Simulation summary

* Si0.5Ge0.5(100), with OH on each dimer's Si and H on its Ge, on alternate sides of the row, band of the Ge-H stretch of GeH bonded to Ge and two Si (one mode per cell) at the reacting site before the step O-H* + SiMe3(NMe2) → O-SiMe3* + HNMe2, 1.2 nm² cell: r2SCAN+rVV10 (remark: one random arrangement of the alloy) average bond length for the stretching mode 1.545 Å, Cartesian harmonic force constant k coupling the two atoms along their bond 14.6 eV/Å²